Computed values

tetragonal tantalum platinum silicide (TaPt₅Si) (space group P4/mmm) by r2SCAN meta-GGA -> net moment 0.00 μB/atom